Computed values

At the DFT (r2SCAN) level, Sc$_{3}$Cu$_{2}$Zn$_{9}$ intermetallic in Immm shows a second-order elastic constant C$_{11}$ of 179 GPa, a second-order elastic constant C$_{12}$ of 74.6 GPa, a second-order elastic constant C$_{13}$ of 54.5 GPa, a second-order elastic constant C$_{22}$ of 120 GPa, a second-order elastic constant C$_{23}$ of 97.0 GPa and a second-order elastic constant C$_{33}$ of 125 GPa.